At the HSE06@PBE level, beta-SiC shows a computed smallest direct gap of 5.768 eV. Measurements on it find a smallest direct gap of 6.0 eV (3C, 298 K).
According to HSE06@PBE, KZnAs [P63/mmc] (+0.5% uniaxial strain along [0001]) has a computed smallest direct gap of 1.200 eV.